compound & system & theory & remark & initial-state ΔBE(Zn 1s) vs. the Zn mean in the defect-free film [eV] & Zn 1s binding energy shift in the initial-state approximation, relative to the same atom without the defect [eV] \\
\hline
amorphous In-Zn-O with In:Zn = 1:5 & Zn atom (bonded to 3 O and 1 H; to 5 O without the defect; 1.76 Å from the defect) at an O vacancy holding one H (charge -1; as H on metal; the missing O was bonded to 1 In and 3 Zn; nearest metals Zn at 1.8 Å, Zn at 2.0 Å, Zn at 2.2 Å, In at 2.7 Å and Zn at 3.0 Å) & DFT (r2SCAN) & not checked against measurements; a learned potential made the glass; it may ionize in a larger cell; metals trap two of the electrons, and in HSE06 such forms are almost never as stable as charge +1; includes a lasting rearrangement of the glass; without the cell's charged background, about 0.2 eV higher per unit of positive charge; with the core hole its sign may differ & 1.05 & 1.10 \\
amorphous Ga-Zn-O with Ga:Zn = 1:5 & Zn atom (with a share of the trapped electrons; neighbours O at 1.99, 2.00 and 2.19 Å; nearest metal Ga at 2.44 Å; 1.75 Å from the defect) at an O vacancy (charge 0; the missing O was bonded to 1 Ga and 3 Zn; nearest metals Ga at 1.6 Å, Zn at 1.7 Å, Zn at 2.6 Å, Zn at 2.8 Å and Ga at 3.2 Å) & DFT (r2SCAN) & not checked against measurements; a learned potential made the glass; with the core hole its sign may differ & 0.62 & 0.79 \\